When a K_{La} center in SrLaCu2Sb2 (P-3m1, no. 164) (1 in 4) is calculated with TM (remark: doubtful: it includes the strain energy of another functional's geometry), the substitutional energy is 2.23 eV.

When a Ga_{Zn} center in CoPtZn2 (Fm-3m, no. 225) (1 in 16) is calculated with DFT-PBEsol (remark: doubtful), the substitutional energy is -0.59 eV.